First-principles data

According to r2SCAN shifted to the HSE06 gap, CsSc<sub>2</sub>F<sub>7</sub> (#65) has a n(0) of 1.53, an optical permittivity ε<sub>opt</sub> of 2.34, a RI at 589 nm of 1.54, a long-wavelength birefringence of 0.028, a birefringence (λ = 589 nm) of 0.029 and a constringence of 80.

At the r2SCAN+U shifted to the HSE06 gap level, CdCoPu<sub>2</sub>O<sub>8</sub> (#65) shows a n(0) of 2.60, an optical permittivity ε<sub>opt</sub> of 6.74, a long-wavelength birefringence of 0.929, a birefringence (λ = 589 nm) of 5.070, a threshold energy for direct absorption of 1 per micrometer of 2.15 eV and a calculated blueshift of the absorption onset from the bandgap of 0.06 eV.

According to r2SCAN shifted to the HSE06 gap, BaY<sub>2</sub>MnS<sub>5</sub> (#140) has a n(0) of 2.55, an optical permittivity ε<sub>opt</sub> of 6.52, a RI at 589 nm of 2.76, a long-wavelength birefringence of 0.040, a birefringence (λ = 589 nm) of 0.060 and a threshold energy for direct absorption of 1 per micrometer of 2.50 eV.

According to r2SCAN+rVV10 shifted to the HSE06 gap, NaPb<sub>2</sub>ICl<sub>4</sub> (#12) has a n(0) of 2.20, an optical permittivity ε<sub>opt</sub> of 4.85, a RI at 589 nm of 2.31, a long-wavelength birefringence of 0.241, a birefringence (λ = 589 nm) of 0.305 and a constringence of 14.